triclinic strontium actinium rhenium oxide Sr$_{2}$AcReO$_{6}$ [P$\bar{1}$] | r²SCAN | electron effective mass along a direction 8° from [100]: 0.87 m_0 | conduction-band effective mass at 8° from [01$\bar{1}$]: 1.4 m_0 | conduction-band effective mass at 2° from [1$\bar{1}$$\bar{1}$]: 8.4 m_0
triclinic C$_{7}$H$_{8}$N$_{2}$O$_{3}$S [P$\bar{1}$] | r²SCAN+rVV10 | electron effective mass m* along a direction tilted 3° from the reciprocal axis a*: 4.3 m_0 | effective mass m$_{n}$* for electrons 18° away from the c axis: 20 m_0
tetragonal zinc ruthenium tantalum oxide ZnRuTaO$_{6}$ [P4$_{2}$nm] | r²SCAN | conduction-band effective mass parallel to the ab plane: 2.4 m_0 | electron m* (∥ c): 1.4 m_0
rhombohedral rubidium thulium thorium telluride Rb$_{3}$Tm$_{3}$ThTe$_{8}$ [R$\bar{3}$m] | r²SCAN+rVV10 | conduction-band effective mass parallel to the ab plane: 0.64 m_0 | electron m* (∥ c): 0.91 m_0
monoclinic C$_{2}$H$_{3}$N (ethanenitrile) [P2$_{1}$/c] | r²SCAN+rVV10 | effective mass m$_{n}$* for electrons 6° away from the c axis: 1.2 m_0 | electron mass parallel to the b-axis: 2.5 m_0 | electron effective mass m* along a direction tilted 6° from the reciprocal axis a*: 4.9 m_0
monoclinic Ag$_{2}$HgCl$_{2}$F$_{2}$ [C2/m] | r²SCAN | electron mass parallel to the b-axis: 0.34 m_0 | effective mass m$_{n}$* for electrons 2° away from the c axis: 0.37 m_0 | electron effective mass m* along a direction tilted 2° from the reciprocal axis a*: 0.40 m_0
Tl2Pd3PtS6 [P-3m1] | r²SCAN | conduction-band effective mass parallel to the ab plane: 0.46 m_0 | electron m* (∥ c): 0.75 m_0
triclinic cesium indium sulfide Cs$_{4}$In$_{2}$S$_{5}$ [P$\bar{1}$] | r²SCAN+rVV10 | conduction-band effective mass at 7° from the normal to the (001) plane: 0.33 m_0 | conduction-band effective mass at 4° from [1$\bar{1}$0]: 0.40 m_0 | conduction-band effective mass at 17° from [110]: 0.47 m_0
monoclinic C$_{13}$H$_{19}$NO$_{4}$S [P2$_{1}$] | r²SCAN+rVV10 | electron mass parallel to the a-axis: 15 m_0 | electron mass parallel to the b-axis: 18 m_0
trigonal YH$_{2}$Br [P$\bar{3}$m1] | r²SCAN+rVV10 | conduction-band effective mass parallel to the ab plane: 0.94 m_0 | electron m* (∥ c): 0.96 m_0
orthorhombic cesium manganese plutonium sulfide CsMnPuS$_{3}$ [Cmcm] | r²SCAN+rVV10 | electron m* (∥ c): 0.54 m_0 | electron mass parallel to the a-axis: 2.0 m_0 | electron mass parallel to the b-axis: 22 m_0
trigonal barium indium vanadium fluoride BaInVF$_{6}$ [P3m1] | r²SCAN+U | conduction-band effective mass parallel to the ab plane: 37 m_0 | electron m* (∥ c): 20 m_0